Simulation summary

amorphous Ga-Zn mixed oxide with a molar Ga-to-Zn ratio of 1:5, Zn atom (bonded to 4 O; 3.48 Å from the defect) at interstitial H (charge +1; as a hydroxyl; nearest metals Zn at 2.4 Å, Zn at 2.4 Å, Zn at 2.6 Å, Zn at 2.8 Å and Zn at 2.8 Å) by LAK on r2SCAN geometries (remark: such values missed their lab check; a learned potential made the glass; includes a lasting rearrangement of the glass) → ⁶⁷Zn quadrupolar coupling constant C_Q 24.0 MHz
amorphous In-Zn mixed oxide with a molar In-to-Zn ratio of 1:1, Zn atom (bonded to 4 O at 1.92 to 1.98 Å), defect-free, quenched sample 2 by r2SCAN with semicore states (remark: such values missed their lab check; a learned potential made the glass) → ⁶⁷Zn quadrupolar coupling constant C_Q 19.3 MHz
amorphous InGaZnO₄ with a low mass density of 5.53 g cm⁻³, Zn atom (bonded to 4 O; 3.14 Å from the defect) at interstitial H (charge -1; as H on metal; nearest metals Zn at 1.6 Å, Ga at 2.0 Å, Zn at 3.0 Å, Zn at 3.1 Å and In at 3.2 Å) by DFT-r2SCAN (remark: such values missed their lab check; a learned potential made the glass; usually not the lowest form at this charge) → ⁶⁷Zn quadrupolar coupling constant C_Q 29.0 MHz, EFG asymmetry parameter η 0.55
amorphous In-Zn mixed oxide with a molar In-to-Zn ratio of 1:3, Zn atom (bonded to 4 O and 1 H; to 5 O without the defect; 1.82 Å from the defect) at an O vacancy holding one H (charge +1; as H on metal; the missing O was bonded to 2 In and 2 Zn; nearest metals Zn at 1.8 Å, Zn at 2.3 Å, In at 2.5 Å, In at 2.6 Å and Zn at 2.8 Å) by DFT-r2SCAN (remark: such values missed their lab check; a learned potential made the glass) → ⁶⁷Zn quadrupolar coupling constant C_Q 13.9 MHz, EFG asymmetry parameter η 0.51
amorphous In-Zn oxide (In:Zn = 1:5), Zn atom (bonded to 4 O at 1.92 to 2.13 Å) (the lower in coupling of 2 such), defect-free, quenched sample 2 by r2SCAN with semicore states (remark: such values missed their lab check; a learned potential made the glass) → ⁶⁷Zn quadrupolar coupling constant C_Q -19.9 MHz
amorphous In-Ga-Zn oxide (In:Ga:Zn = 1:1:4), Zn atom (bonded to 4 O; 3.97 Å from the defect) at an O vacancy holding one H (charge +1; as H on metal; the missing O was bonded to 1 Ga and 2 Zn; nearest metals Ga at 1.7 Å, Zn at 1.9 Å, Zn at 2.9 Å, Ga at 3.4 Å and Zn at 3.4 Å) by HSE06 on r2SCAN geometries (remark: such values missed their lab check; a learned potential made the glass) → ⁶⁷Zn quadrupolar coupling constant C_Q 13.1 MHz
amorphous In-Ga-Zn-O (In:Ga:Zn = 10:1:1), Zn atom (bonded to 4 O; 3.44 Å from the defect) at interstitial H (charge -1; as a hydroxyl; nearest metals In at 2.5 Å, In at 2.6 Å, In at 2.8 Å, In at 2.8 Å and Zn at 3.4 Å) by LAK on r2SCAN geometries (remark: such values missed their lab check; a learned potential made the glass; it may ionize in a larger cell; metals trap two of the electrons, and in HSE06 such forms are almost never as stable as charge +1; the sign means little, as η is near 1) → ⁶⁷Zn quadrupolar coupling constant C_Q -17.7 MHz
amorphous Ga-Zn oxide (Ga:Zn = 1:1), Zn atom (bonded to 4 O; 3.74 Å from the defect) at interstitial H (charge -1; as H on metal; nearest metals Ga at 1.6 Å, Zn at 2.4 Å, Ga at 3.0 Å, Ga at 3.2 Å and Zn at 3.3 Å) by LAK on r2SCAN geometries (remark: such values missed their lab check; a learned potential made the glass; usually not the lowest form at this charge) → ⁶⁷Zn quadrupolar coupling constant C_Q 25.5 MHz